Crystal  Symmetry  Method  Result
copper  #166  DFT (LDA)  DOS within ~0.2 eV of E$_{F}$ 0.294 states/eV per atom; Fermi velocity averaged over the Fermi surface 10.38 10⁵ m/s; energy relative to the face-centred cubic (fcc) structure 3.63 meV/atom
Sr-Al-Pt-Pb compound SrAl$_{2}$PtPb  #107  MACE-MPA-0 (machine-learned potential)  arithmetic mean of the Voigt and Reuss shear moduli 16.97 GPa; polycrystalline Young's modulus (Hill) 45.94 GPa; elastic stiffness constant C$_{11}$ 78.87 GPa; elastic stiffness constant C$_{12}$ 24.71 GPa; elastic stiffness constant C$_{13}$ 50.38 GPa; elastic stiffness constant C$_{33}$ 65.97 GPa